Simulation summary

SG4 run on Mo₃Se₇TaTe (P3m1), neutral Te-on-Mo antisite (Te_Mo) (site 2 of 3), 36-atom supercell, elemental reference states (remark: doubtful: it includes the strain energy of another functional's geometry) finished: E_form = 4.17 eV
DFT-r2SCAN run on AlBGaN₃ (P2₁), neutral Ga vacancy (V_Ga), 36-atom supercell, elemental reference states finished: E_form = 6.11 eV
DFT-r2SCAN run on Pd₆Si₄Sr (P6̄m2), neutral O interstitial (Oᵢ), 33-atom supercell, elemental reference states finished: E_form = -2.12 eV
DFT-r2SCAN run on AlCu₄GaScTi (P4/mmm), neutral Al vacancy (V_Al), 32-atom supercell, elemental reference states finished: E_form = 3.02 eV